Compound & Space group & Case & Theory & Remark & Result \\
\hline
Cu$_2$HgSiTe$_2$S$_2$ & C2 & conduction electrons & HSE06 with spin–orbit coupling & - & Seebeck coefficient at 600 K (doping 1e+18 per cm³) -381 μV/K; Seebeck coefficient at 600 K (doping 1e+19 per cm³) -211 μV/K; Seebeck coefficient at 600 K (doping 1e+20 per cm³) -117 μV/K \\
PbZrF6 & Cmme & - & r2SCAN & has imaginary modes & highest polar longitudinal frequency 596 cm-1 \\
FeTiF$_6$ & P$\bar{1}$ & - & r2SCAN+U & - & energy above hull 0.0 meV/atom; density 3.36 g/cm³ \\
olivine MgNiSiO$_4$ & - & evaluated at temperature T = 600 K & r2SCAN+U & - & lattice thermal conductivity (a) 3.3 W/(m K); lattice thermal conductivity (b) 6.1 W/(m K); lattice thermal conductivity (c) 7.0 W/(m K) \\
CuAlBr4 & P-42c & - & r2SCAN+rVV10 & - & isochoric specific heat at 298 K 0.342 J/(g K) \\
TmCuGe & P6$_3$/mmc & - & HSE06 & - & undoped conductivity over relaxation time (a, 300 K) 240 ×10¹⁸ per Ω m s; undoped conductivity over relaxation time (a, 600 K) 240 ×10¹⁸ per Ω m s; undoped conductivity over relaxation time (a, 900 K) 240 ×10¹⁸ per Ω m s; undoped conductivity over relaxation time (c, 300 K) 82 ×10¹⁸ per Ω m s; undoped conductivity over relaxation time (c, 600 K) 85 ×10¹⁸ per Ω m s; undoped conductivity over relaxation time (c, 900 K) 92 ×10¹⁸ per Ω m s \\
BaAg2GeSe2S2 & C2 & - & r2SCAN and r2SCAN+rVV10 & - & highest polar longitudinal frequency 405 cm-1 \\
ordered Sn$_{0.5}$Ge$_{0.5}$Te & R$\bar{3}$m & - & r2SCAN+rVV10 & - & nearest neighbours (Ge–Te) 3.00 Å; nearest neighbours (Sn–Te) 3.14 Å \\